Simulation summary

- Al₂Zn₂MgBa (No. 164), gallium incorporated on the zinc sublattice, 1/8 substitution: r²SCAN density of electronic states g(E) within roughly 0.4 eV on either side of the Fermi level 0.436 states/eV per atom
- RhSb3Se4S4 (C2/m): rMS-RPBEl density of electronic states g(E) within roughly 0.4 eV on either side of the Fermi level 0.381 states/eV per atom
- Ti2MnSe6 (C2/m), V substituting for Ti, 1 in 6: HSE06 density of electronic states g(E) within roughly 0.4 eV on either side of the Fermi level 0.157 states/eV per atom, spin polarization ratio near the Fermi energy 47.59 %, total spin magnetic moment of the cell 10.37 μB, maximum site-projected spin moment 3.641 μB
- RuTi₃ (No. 63), nickel incorporated on the ruthenium sublattice, 1/8 substitution: optB86b-vdW density of electronic states g(E) within roughly 0.4 eV on either side of the Fermi level 1.068 states/eV per atom
- Sc5Pt4Ga (P4/mmm), neutral Sc-on-Pt antisite (site 2 of 2), 40-atom cell: GGA-PBEsol density of electronic states g(E) within roughly 0.4 eV on either side of the Fermi level 0.687 states/eV per atom
- Si3CGe2 (Cm), neutral C vacancy, 36-atom cell: GGA-PBEsol density of electronic states g(E) within roughly 0.4 eV on either side of the Fermi level 0.153 states/eV per atom
- ScHCl (No. 166), tungsten incorporated on the scandium sublattice, 1/8 substitution: SG4 density of electronic states g(E) within roughly 0.4 eV on either side of the Fermi level 0.368 states/eV per atom
- RuV₁₁ (No. 12), tantalum incorporated on the vanadium sublattice (site 3 of 5), 1/22 substitution: GGA-PBEsol density of electronic states g(E) within roughly 0.4 eV on either side of the Fermi level 1.301 states/eV per atom
- RuScK₂O₆ (No. 225), lutetium incorporated on the scandium sublattice, 1/4 substitution: OFR2 density of electronic states g(E) within roughly 0.4 eV on either side of the Fermi level 0.409 states/eV per atom
- UPS (No. 129): mBEEF density of electronic states g(E) within roughly 0.4 eV on either side of the Fermi level 1.392 states/eV per atom, spin polarization ratio near the Fermi energy 81.36 %, maximum site-projected spin moment 2.214 μB [measured: ordered moment 1.6 μB (ZrSiS type, for U)]
- Ru₂W (No. 15): SOGGA density of electronic states g(E) within roughly 0.4 eV on either side of the Fermi level 0.811 states/eV per atom
- PtNb₂Si₂ (No. 127), neutral niobium vacancy, cell size N_atoms = 30: vdW-DF2 density of electronic states g(E) within roughly 0.4 eV on either side of the Fermi level 0.521 states/eV per atom
- Y2Au3AgGa4 (P-4m2), neutral Au-on-Ga antisite (site 3 of 3), 30-atom cell: HSE06 density of electronic states g(E) within roughly 0.4 eV on either side of the Fermi level 0.371 states/eV per atom
- Pt9Cu2Ga (P4/mmm), neutral Pt vacancy (site 1 of 4), 48-atom cell: optPBE-vdW density of electronic states g(E) within roughly 0.4 eV on either side of the Fermi level 0.811 states/eV per atom
- Sn₃ZrS₆Te₂ (No. 8), chlorine incorporated on the sulfur sublattice (site 2 of 4), 1/12 substitution: HSE06 density of electronic states g(E) within roughly 0.4 eV on either side of the Fermi level 0.154 states/eV per atom
- TaHfSe₂Te₂ (No. 10), bismuth incorporated on the hafnium sublattice, 1/4 substitution: optB86b-vdW density of electronic states g(E) within roughly 0.4 eV on either side of the Fermi level 0.423 states/eV per atom